PtPd2Ni3Si3 (Amm2, No. 38), neutral point defect v_Pd, 36-atom cell by r2SCAN → density of electronic states g(E) within roughly 0.4 eV on either side of the Fermi level 0.247 states/eV per atom
AlB2-type YB2, neutral point defect O_i, 24-atom cell by PBEsol → density of electronic states g(E) within roughly 0.4 eV on either side of the Fermi level 0.285 states/eV per atom